Computed values

When TiZrHf2O8 (space group P-42m, #111) (-0.8% uniaxial deformation along [100]) is calculated with PBE, the unit cell dimension c is 5.103 Å, the mass per unit volume is 7.917 g/cm3, the average nearest-neighbor distance ⟨d_NN⟩ is 1.998 Å, the shortest center-to-vertex distance in the Zr coordination polyhedron is 2.124 Å, the distance from Zr to its farthest first-shell neighbor is 2.322 Å and the average strain perpendicular to the loading direction is 0.233 %.